Simulation summary

According to r2SCAN meta-GGA, La2CoCu3Ge4 (space group No. 115) has a states at the Fermi level per eV per atom of its element (La 5d) of 0.53, a states at the Fermi level per eV per atom of its element (La 4f) of 0.090, a states at the Fermi level per eV per atom of its element (Co 3d) of 0.73, a states at the Fermi level per eV per atom of its element (Cu 3d) of 0.10, a states at the Fermi level per eV per atom of its element (Ge 4s) of 0.042 and a states at the Fermi level per eV per atom of its element (Ge 4p) of 0.30.
According to r2SCAN meta-GGA, LaMgIn4O8 (space group No. 160) has a plasma frequency of 2.47 eV, a rms Fermi velocity of 5.53 ×10⁵ m/s and a resistivity times mean free path of 46.2 ×10⁻¹⁶ Ω m².
At the r²SCAN+rVV10 shifted to the HSE06 gap level, Cs2EuH4 (space group I4/mmm) shows a computed onset above band gap of 0.00 eV, an onset of direct absorption at 10 per μm of 2.15 eV, a direct absorption at 589 nm of 8.8 per μm and an efficiency of an ideal solar cell 0.5 μm thick by direct absorption of 21.5 %.
According to r2SCAN meta-GGA, TbMoO4Br (space group No. 2) has a shear modulus of 22.0 GPa, a Young's modulus of 58.4 GPa, a Poisson ratio of 0.33, a density of 5.34 g/cm³, a hydrostatic bulk modulus of 55.6 GPa and a universal anisotropy index of 4.4.
According to r²SCAN+rVV10 shifted to the HSE06 gap, Rb2LiTlTe2 (space group No. 72) has a refractive index at 589 nm (along a) of 3.01, a refractive index at 589 nm (along b) of 2.67 and a refractive index at 589 nm (along c) of 2.94.
At the r²SCAN+rVV10 level, K2SeS2 (space group Cmc21) shows a computed band gap of 1.30 eV.
At the r2SCAN meta-GGA level, Ti2Pt2Au (space group No. 127) shows a plasma frequency of 3.63 eV, a rms Fermi velocity of 3.46 ×10⁵ m/s, a resistivity times mean free path of 14.4 ×10⁻¹⁶ Ω m², a lowest plasma frequency of 3.37 eV, a highest plasma frequency of 4.09 eV and a resistivity times mean free path along best axis of 10.6 ×10⁻¹⁶ Ω m².
At the r2SCAN meta-GGA level, Fr3InGa8 (space group No. 119) shows a volume of 28.2 Å³ per atom.
At the r2SCAN meta-GGA level, Mg2Hf2Ir3 (space group No. 166) shows a nearest neighbours (Hf–Ir) of 2.68 Å and a nearest neighbours (Mg–Ir) of 2.70 Å.
At the r2SCAN meta-GGA level, CuAl2O4 spinel shows a nearest neighbours (Al–O) of 1.91 Å and a nearest neighbours (Cu–O) of 1.95 Å.
According to HSE06 hybrid DFT, Fr3MnF6 (space group No. 139) has a sizes of the largest moments within atomic spheres (Mn) of 3.31 μB.
At the HSE06 hybrid DFT level, SiAs2 (space group Pnma) shows a computed band gap of 1.14 eV.